Simulation summary

When the recoil ejection of Hf(OH) from the surface of OH-bearing amorphous HfO2 with 6.7 OH per nm² (kick along the outward normal to the group Hf(OH) as a whole, which has 6 Hf-O bonds to the surface and whose Hf lies 2.22 Å below the highest atom, 1.19 nm² cell at 0 K) is calculated with r2SCAN (remark: a learned potential made the glass), the mean length of its Hf-O bonds to the surface before the kick is 2.18 Å, the d_Hf–O (intragroup, before kick) is 2.02 Å, the d_O–H (intragroup, before kick) is 0.96 Å, the pre-recoil total Bader charge of the fragment is 1.96 e, the Bader partial charge on the recoil hafnium atom before it is kicked is 2.65 e and the mean Bader charge on the bonded O neighbors before the kick is -1.32 e.